DFT results

Formula, Space group, System, Theory, Result
Ta3Si5C8, "P3m1, no. 156", "Ge_{C} center (site 3 of 8), 12.5% Ge", SCAN, electronic DOS in a window of about ±0.4 eV centered on the Fermi energy 0.302 states/eV per atom
Ca8Ga2Si, C2/m, "(100) surface, 8.5 Å film", HSE, electronic DOS in a window of about ±0.2 eV centered on the Fermi energy 0.592 states/eV per atom